{"formula": "amorphous In-Ga-Zn oxide (In:Ga:Zn = 10:1:1)", "case": "O atom (bonded to 2 In and 1 Ga; 1.91 Å from the defect) at interstitial H (charge +1; as a hydroxyl; nearest metals In at 2.5 Å, In at 2.7 Å, Ga at 2.7 Å, In at 2.8 Å and In at 2.9 Å)", "xc": "DFT-r2SCAN", "remark": "such values missed their lab check; a learned potential made the glass; includes a lasting rearrangement of the glass", "¹⁷O NMR quadrupolar coupling parameter C_Q [MHz]": 4.87, "EFG asymmetry parameter η": 0.23}
{"formula": "low-density a-InGaZnO4 model with ρ = 5.24 g·cm⁻³", "case": "O atom (bonded to 2 In and 1 Ga at 1.83 to 2.18 Å), quenched structure 4, no defects", "xc": "r2SCAN with semicore states", "remark": "such values missed their lab check; a learned potential made the glass", "¹⁷O NMR quadrupolar coupling parameter C_Q [MHz]": 5.24}
{"formula": "amorphous In-Zn mixed oxide with a molar In-to-Zn ratio of 2:1", "case": "O atom (bonded to 4 In; 3.49 Å from the defect) at interstitial H (charge -1; as H on metal; nearest metals Zn at 1.6 Å, In at 2.1 Å, In at 3.1 Å, In at 3.6 Å and Zn at 3.6 Å)", "xc": "LAK on r2SCAN geometries", "remark": "such values missed their lab check; a learned potential made the glass; usually not the lowest form at this charge; the sign means little, as η is near 1", "¹⁷O NMR quadrupolar coupling parameter C_Q [MHz]": 1.99}
{"formula": "a-In–Ga–Zn–O with cation ratio In:Ga:Zn = 3:1:2", "case": "O atom (bonded to 1 In and 3 Zn; 3.16 Å from the defect) at interstitial H (charge -1; as a hydroxyl; nearest metals Zn at 2.5 Å, Ga at 2.6 Å, Zn at 2.6 Å, Zn at 2.6 Å and In at 2.7 Å)", "xc": "DFT-r2SCAN", "remark": "such values missed their lab check; a learned potential made the glass; it may ionize in a larger cell; metals trap two of the electrons, and in HSE06 such forms are almost never as stable as charge +1; includes a lasting rearrangement of the glass", "¹⁷O NMR quadrupolar coupling parameter C_Q [MHz]": -1.55, "EFG asymmetry parameter η": 0.55}
{"formula": "a-In–Ga–Zn–O with cation ratio In:Ga:Zn = 1:3:6", "case": "O atom (bonded to 3 Zn; 2.99 Å from the defect) at interstitial H (charge +1; as a hydroxyl; nearest metals Zn at 2.2 Å, Zn at 2.4 Å, Zn at 2.4 Å, Ga at 2.6 Å and Zn at 2.8 Å)", "xc": "DFT-r2SCAN", "remark": "such values missed their lab check; a learned potential made the glass; includes a lasting rearrangement of the glass; the sign means little, as η is near 1", "¹⁷O NMR quadrupolar coupling parameter C_Q [MHz]": -2.88, "EFG asymmetry parameter η": 0.96}
{"formula": "a-In–Ga–Zn–O with cation ratio In:Ga:Zn = 1:3:2", "case": "O atom (bonded to 2 Ga and 1 Zn at 1.80 to 2.18 Å), quenched structure 4, no defects", "xc": "HSE06 on r2SCAN geometries", "remark": "such values missed their lab check; a learned potential made the glass", "¹⁷O NMR quadrupolar coupling parameter C_Q [MHz]": 3.65}